Computed values

According to MS0, rhombohedral BiBaO3 has a calculated energy gap between occupied and unoccupied states of 0.000 eV.

At the ωB97X level, a neutral vacant oxygen site in AlLuY2O6 [R-3] (30-atom supercell) shows a calculated energy gap between occupied and unoccupied states of 6.605 eV.

According to DD-r2SCANH, a substitutional tin impurity at the aluminum site (next to 1 As and 3 P) in Al2In2P3As [P3m1] (1 of 8 replaced) has a calculated energy gap between occupied and unoccupied states of 0.000 eV.

At the ωB97X level, a substitutional platinum impurity at the bismuth site (site 2 of 3) in tsumoite (BiTe) (1 of 18 replaced) (remark: doubtful) shows a calculated energy gap between occupied and unoccupied states of 0.000 eV, a M_tot per cell of 0.500 μB and a largest atomic spin magnetic moment of 0.232 μB.

According to vdW-DF3-opt2, a substitutional platinum impurity at the tin site in chalcopyrite SnZnAs2 (1 of 8 replaced) has a calculated energy gap between occupied and unoccupied states of 0.000 eV.

According to vdW-DF2, a substitutional phosphorus impurity at the tellurium site (site 1 of 3) in Hg2Cd2STe3 [Pmm2] (1 of 12 replaced) has a calculated energy gap between occupied and unoccupied states of 0.000 eV.

At the HSEsol level, a neutral Li interstitial in Ba2ScBiO6 [R-3] (30-atom cell) shows a calculated energy gap between occupied and unoccupied states of 0.671 eV and a largest atomic spin magnetic moment of 0.211 μB.

According to HSE06, P substituting for S (site 1 of 3) in LiBa2AlS4 [P21/m] (1 in 16) has a calculated energy gap between occupied and unoccupied states of 1.468 eV, a M_tot per cell of 1 μB and a largest atomic spin magnetic moment of 0.439 μB.

At the PBEsol level, a substitutional bismuth impurity at the germanium site (site 4 of 9) in SnGe9Si2 [Cm] (1 of 27 replaced) shows a calculated energy gap between occupied and unoccupied states of 0.000 eV.

According to HSE06, a substitutional strontium impurity at the vanadium site in ilmenite-type VCuO3 [R-3] (1 of 8 replaced) has a calculated energy gap between occupied and unoccupied states of 0.867 eV, a M_tot per cell of 3 μB and a largest atomic spin magnetic moment of 0.721 μB.

At the PBEsol level, a substitutional tellurium impurity at the sulfur site (site 2 of 2) in YPS [Pnma] (1 of 16 replaced) shows a calculated energy gap between occupied and unoccupied states of 0.000 eV and a calculated widest DOS gap near the Fermi level EF of 0.243 eV.

At the HSE06 level, Ni substituting for Mo in scheelite-type CaMoO4 [I41/a] (1 in 4) shows a calculated energy gap between occupied and unoccupied states of 1.606 eV, a M_tot per cell of 4 μB and a largest atomic spin magnetic moment of 1.123 μB.